Calculated properties

r²SCAN+rVV10 predicts that a gain peak (mostly the O-H stretch of OH bonded to Hf; the 3rd highest in wavenumber of 3 such) in the infrared difference spectrum (after less before, reacting groups only, field normal to the surface, 20 cm-1 line width) of the step O-Hf(C5H5)(OH)2* + H2O → O-Hf(OH)3* + CpH (earlier: HfCp(NMe2)3 binds at O-H and loses NMe2 as HNMe2, then H2O replaces the grafted group's NMe2 with OH, releasing HNMe2 (twice)) on α-cristobalite SiO2(101) slab bearing 4.9 single silanols (≡Si-OH) per square nanometer of surface (computational cell 1.6 nm² in area) (remark: such values missed their lab check in r2SCAN+rVV10; the product may have lower forms) has a harmonic wavenumber of 3814 cm-1.